B₂MgMnO₅ (P1̄, no. 2) was studied in r2SCAN+U shifted to the HSE06 gap, where its onset of direct absorption at 1 per μm equals 6.04 eV, its calculated onset above band gap equals 0.94 eV, its onset of direct absorption at 10 per μm equals 6.90 eV, its direct absorption at 589 nm equals 0.00 per μm and its efficiency of an ideal solar cell 0.5 μm thick by direct absorption equals 0.0 %.
F₄K₂MnO₃P (P2₁/c, no. 14) was studied in r2SCAN+U shifted to the HSE06 gap, where its onset of direct absorption at 1 per μm equals 4.88 eV, its calculated onset above band gap equals 1.14 eV, its onset of direct absorption at 10 per μm equals 5.00 eV, its direct absorption at 589 nm equals 0.00 per μm and its efficiency of an ideal solar cell 0.5 μm thick by direct absorption equals 0.0 %.
Within r2SCAN+U shifted to the HSE06 gap, C₂FeO₆Rb (R3̄, no. 148) is found to have an onset of direct absorption at 1 per μm of 3.63 eV, a calculated onset above band gap of 0.10 eV, an onset of direct absorption at 10 per μm of 3.75 eV, a direct absorption at 589 nm of 0.00 per μm and an efficiency of an ideal solar cell 0.5 μm thick by direct absorption of 0.7 %.
Within r2SCAN+rVV10 shifted to the HSE06 gap, K₂Li₂SeTe (P4mm, no. 99) is found to have an onset of direct absorption at 1 per μm of 3.37 eV, a calculated onset above band gap of 0.05 eV, an onset of direct absorption at 10 per μm of 4.19 eV, a direct absorption at 589 nm of 0.00 per μm and an efficiency of an ideal solar cell 0.5 μm thick by direct absorption of 1.8 %.
Within r2SCAN shifted to the HSE06 gap, Gd₂N₇P₃ (P4̄2₁m, no. 113) is found to have an onset of direct absorption at 1 per μm of 5.10 eV, a calculated onset above band gap of 0.66 eV, an onset of direct absorption at 10 per μm of 5.50 eV, a direct absorption at 589 nm of 0.00 per μm and an efficiency of an ideal solar cell 0.5 μm thick by direct absorption of 0.0 %.
Br₆KNaTe (P312, no. 149) was studied in r2SCAN+rVV10 shifted to the HSE06 gap, where its onset of direct absorption at 1 per μm equals 3.23 eV, its calculated onset above band gap equals 0.04 eV, its onset of direct absorption at 10 per μm equals 3.29 eV, its direct absorption at 589 nm equals 0.00 per μm and its efficiency of an ideal solar cell 0.5 μm thick by direct absorption equals 2.6 %.
GaO₃PS (P1, no. 1) was studied in r2SCAN shifted to the HSE06 gap, where its onset of direct absorption at 1 per μm equals 5.81 eV, its calculated onset above band gap equals 0.65 eV, its onset of direct absorption at 10 per μm equals 6.35 eV, its direct absorption at 589 nm equals 0.00 per μm and its efficiency of an ideal solar cell 0.5 μm thick by direct absorption equals 0.0 %.
Within r2SCAN+rVV10 shifted to the HSE06 gap, Ba₂H₂O (Ibam, no. 72) is found to have an onset of direct absorption at 1 per μm of 3.70 eV, a calculated onset above band gap of 0.20 eV, an onset of direct absorption at 10 per μm of 4.33 eV, a direct absorption at 589 nm of 0.00 per μm and an efficiency of an ideal solar cell 0.5 μm thick by direct absorption of 0.5 %.
Within r2SCAN+U shifted to the HSE06 gap, hexagonal CsF₃Ni (P6₃/mmc, no. 194) is found to have an onset of direct absorption at 1 per μm of 6.36 eV, a calculated onset above band gap of 0.18 eV, an onset of direct absorption at 10 per μm of 7.84 eV, a direct absorption at 589 nm of 0.00 per μm and an efficiency of an ideal solar cell 0.5 μm thick by direct absorption of 0.0 %.
Within r2SCAN+rVV10 shifted to the HSE06 gap, Cl₂Mg₃O₆Te₂ (C2/m, no. 12) is found to have an onset of direct absorption at 1 per μm of 5.01 eV, a calculated onset above band gap of 0.21 eV, an onset of direct absorption at 10 per μm of 5.37 eV, a direct absorption at 589 nm of 0.00 per μm and an efficiency of an ideal solar cell 0.5 μm thick by direct absorption of 0.0 %.
Within r2SCAN+U shifted to the HSE06 gap, BaF₆SrV (P3̄1c, no. 163) is found to have an onset of direct absorption at 1 per μm of 4.91 eV, a calculated onset above band gap of 1.87 eV, an onset of direct absorption at 10 per μm of 9.04 eV, a direct absorption at 589 nm of 0.00 per μm and an efficiency of an ideal solar cell 0.5 μm thick by direct absorption of 0.0 %.
C₁₁H₁₄BrNO₂ (P1̄, no. 2) was studied in r2SCAN+rVV10 shifted to the HSE06 gap, where its onset of direct absorption at 1 per μm equals 4.70 eV, its calculated onset above band gap equals 0.00 eV, its onset of direct absorption at 10 per μm equals 4.74 eV, its direct absorption at 589 nm equals 0.00 per μm and its efficiency of an ideal solar cell 0.5 μm thick by direct absorption equals 0.0 %.